r2SCAN+rVV10 predicts that Lu-doped wurtzite GaN with Lu on 33.3% of cation sites ((0001) film, -1% biaxial strain, one Ga₃₂Lu₁₆N₄₈ SQS, lowest-barrier unconstrained switching path found, 48 f.u.) has a saddle-point volume per cation site of 25.77 Å³, a c/a (TS) of 1.620 and a computed energy gap (at the transition state) of 2.2 eV.
optB88-vdW//rev-vdW-DF2 gives adsorbed CH₃CH(CH₃)NCHCHNC(CH₂)CH₃ on Al-terminated NiAl(100) (remark: the same calculation in rev-vdW-DF2 missed its lab check) an adsorption energy E_ads (negative = bound) of -5.17 eV and a formation energy E_f with respect to gaseous CH₄, NH₃ and H₂ of 4.31 eV.
harmonic transition-state theory on RPBE//rev-vdW-DF2 gives the reaction Co(CH2CHCH2)(CO)3* → Co(CH2CHCH2)(CO)2* + CO* on Co/Si-terminated CoSi(100) precovered with 15.4 H per nm² (1.56 nm² cell) (remark: may be too fast, as any rise to the separated fragments isn't counted) a log10 of the reactive uptake coefficient at 300 °C, excluding site blocking by the layer of -16.9.
RPBE//r2SCAN+rVV10 gives the ligand transfer Cl* + Zn(C2H5)2 → C2H5* + ZnCl(C2H5), which hands C2H5 to a top Hf atom (originally bonded to 4 O and 3 Cl) on Cl-terminated m-HfO₂(-111) (9.2 Cl nm⁻²) (lateral cell area of 1.31 nm²) (remark: not checked against measurements; a far lower form of the product probably exists; includes the strain of a crowded layer; the product has a lower form) a reaction energy ΔE = E(separated products) − E(separated reactants) of 0.75 eV.
PBEsol predicts that the band of the Si-O stretch of O bonded to Ga and Si (one mode per cell) at the reacting site before the step O-SiH2(NEt2)* + H2O → O-SiH2(OH)* + HNEt2 (earlier: SiH2(NEt2)2 binds at O-H and loses NEt2 as HNEt2) on a-InGaZnO₄ (6.9 OH/nm²) (lateral cell size 1.2 nm²) (remark: such values missed their lab check in r2SCAN+rVV10; one small patch, and a learned potential made the glass) has a band position (harmonic approximation) of 947 cm^-1.
LAK on r2SCAN geometries predicts that an O atom (bonded to 2 In and 2 Ga; 2.30 Å from the defect) at an O vacancy holding one H (charge +1; as H on metal; the missing O was bonded to 1 In and 3 Ga; nearest metals Ga at 1.9 Å, Ga at 1.9 Å, Ga at 2.2 Å, In at 2.3 Å and Ga at 3.4 Å) in amorphous In-Ga-O with In:Ga = 1:2 (remark: such values missed their lab check; a learned potential made the glass) has a ¹⁷O quadrupole coupling constant (C_Q) of -2.50 MHz.
r2SCAN+rVV10//rev-vdW-DF2 predicts that the dissociation of adsorbed SiH₂I₂ into adsorbed SiH₂I and I on F-covered, Si-terminated tetragonal MoSi₂(112) (14.5 F nm⁻²) (simulation cell of 1.24 nm² in the surface plane) (remark: not checked against measurements; the surface itself rearranges; an adsorbed state may be short-lived; the layer rearranges into a higher form than its reference, and a lower one may exist; the layer has a lower arrangement that the search missed; may include a further rebuilding of the surface) has a reaction energy E_rxn, non-interacting separate adsorbates of -0.27 eV.
harmonic transition-state theory on rev-vdW-DF2 gives Hf(NH₃)I(ads) → Hf(NH₂)I(ads) + H(ads) on HfN(100) with mixed Hf/N termination (remark: this method missed its lab check on barriers; the barrier may be too low, as DFT didn't follow the whole path) a log10 kf(200 °C) in s⁻¹ of 9.7, a log10 kf(300 °C) in s⁻¹ of 10.1, a log10 kf(400 °C) in s⁻¹ of 10.4 and a log10 of the backward rate constant in site⁻¹ s⁻¹ at 300 °C and unit coverages of -5.3.
PBEsol on HSE06 geometries gives a defect pair of a phosphorus-for-silicon substitution and a gallium-for-silicon substitution in alpha-quartz silicon(IV) oxide (No. 154) (charge +1, spin 1/2, about C1 symmetry, nucleus: O with 1 Si at 1.69 Å and 1 Ga at 1.92 Å, with the most spin) (remark: HSE06, which gave the structure, may spread the hole too far) a ¹⁷O isotropic hyperfine coupling constant of -18.4 MHz, a ¹⁷O dipolar hyperfine coupling T (A∥ = a_iso + 2T) of -74.4 MHz, an oxygen-17 quadrupole coupling constant (QCC) of -6.07 MHz and a Voronoi atomic spin population ρ of 0.502 electrons.
RPBE gives a 5-atom Bi cluster on Ru(0001) covered by a full monolayer of H in fcc hollow sites (putative global minimum, unreacted with the surface) (remark: the same calculation in r2SCAN+rVV10 missed its lab check; includes the adatoms' reaction with the surface's H; a larger cell may hold a lower, longer shape) a cluster binding energy per atom vs. separated adatoms on the surface (positive = bound) of -0.34 eV and an E_detach (one atom to an isolated adatom) of -0.96 eV.
r2SCAN ΔSCF on r2SCAN+rVV10 geometries gives an F atom (bonded to Pt of the surface; F-surface Pt 2.03 Å) of reacted ClF3 (split into ClF (on Pt) and 2 × F (on Pt)) on clean Pt(111) surface (0.94 nm⁻² coverage) (remark: not checked against measurements; other products may be lower) a ΔEB(F 1s) + Φ(adsorbate-free surface), relative to the average over 3 F bonded to Cl in gaseous ClF₃ of -5.44 eV, an initial-state part of the F 1s shift (relative to F bonded to Cl in gaseous ClF3, a mean over 3 such atoms, after adding the adsorbate-free surface's work function) of -1.75 eV and a final-state (screening) part of the F 1s shift (relative to F bonded to Cl in gaseous ClF3, a mean over 3 such atoms, after adding the adsorbate-free surface's work function) of -3.69 eV.
one-shot HSE06 on r2SCAN+rVV10 orbitals and geometries predicts that a free-standing (010) film of 6 cation layers cut from antipolar orthorhombic (Pbca) Hf0.5Zr0.5O2 (indexed on a 10.0 × 5.2 × 5.1 Å cell, Hf and Zr in alternate planes, with 2 × (O replaced by NH) on each face per 51 Å² cell) (remark: not checked against measurements; the bare film is only metastable) has a formation energy per NH replacing one O of the pristine slab, using NH₃ and producing H₂O (negative if favorable) of 0.834 eV.
r2SCAN+rVV10 predicts that a TiN(001)/P4mm-PbZr₀.₅Ti₀.₅O₃(001)/TiN(001) capacitor under short-circuit boundary conditions (17 cation planes thick, ending in PbO, ordered alloy, rock-salt TiN strained to fit the film, abrupt single-domain model, at the interface that the polarization points away from) (remark: not checked against measurements; the electrode is strained by up to 5.5%) has an areal density of O(film)–Ti(electrode) contacts of 6.3 per nm², a shortest O(film)–Ti(electrode) distance of 1.76 Å, an interatomic distance averaged over O(film)···Ti(electrode) contacts of 1.78 Å, an areal density of Pb(film)–Ti(electrode) contacts of 18.9 per nm², a shortest Pb(film)–Ti(electrode) distance of 3.15 Å and an interatomic distance averaged over Pb(film)···Ti(electrode) contacts of 3.50 Å.
r2SCAN with HSE06 band edges gives a manganese-for-zirconium substitution in lead(II) zirconate (PbZrO₃) (No. 55) (remark: less sure for a partly filled d or f shell; the host's gap is unsure; this method missed its lab check) a (0/-1) level relative to the valence band maximum of 1.82 eV, a (0/-1) level's depth below the conduction band minimum of 2.04 eV, a (-1/-2) level relative to the valence band maximum of 2.33 eV and a (-1/-2) level's depth below the conduction band minimum of 1.53 eV.
RPBE + harmonic transition-state theory on rescaled r2SCAN geometries and vibrations predicts that Heᵢ diffusion in molybdenum mononitride (MoN) (No. 62) (along [001], the slowest diffusion direction) (remark: not checked against measurements; most of the impurity would be trapped at vacancies, so a measured diffusivity would be lower) has a common logarithm of the diffusion constant in m² s⁻¹ at 100 °C of -26.3, a common logarithm of the diffusion constant in m² s⁻¹ at 400 °C of -17.2, a common logarithm of the diffusion constant in m² s⁻¹ at 800 °C of -13.0, a diffusion activation energy Q (from the slope of the Arrhenius plot at 400 °C) of 1.50 eV and a log10 of the diffusion pre-exponential factor D0 (m²/s) at 400 °C of -6.0.
LAK on r2SCAN geometries gives an O atom (bonded to 3 Ga at 1.81 to 1.97 Å) (the lower in coupling of 2 such) in Ga₂O₃ in the amorphous phase (defect-free, melt-quenched sample 7) (remark: such values missed their lab check; a learned potential made the glass) a ¹⁷O quadrupole coupling constant (C_Q) of 4.31 MHz.